DFT results

We ran r²SCAN+rVV10 on the reaction O-[C5H13O2Si]* + Hf(OtBu)4 → O-Hf(OtBu)3* + [C5H13O2Si]OtBu (Hf(OtBu)4 = tetrakis(tert-butoxo)hafnium) at a full inhibitor layer of trimethoxy(propyl)silane (bound by Si(nPr)(OMe)3 + H* → SiC5H13O2* + CH4O; 2.8 per nm²), less one molecule per cell, on amorphous SiO2 surface with an OH density of 4.1 nm⁻² (1.45 nm² cell) (remark: an unconfirmed saddle; one patch of a glass that a learned potential made; the slab has a lower form) and found that its reacting Si-O distance at the transition state (shorter of two) is 1.68 Å, its reacting Si-O distance at the transition state (longer of two) is 2.39 Å, its reacting Hf-O distance at the transition state (shorter of two) is 2.35 Å and its reacting Hf-O distance at the transition state (longer of two) is 2.50 Å.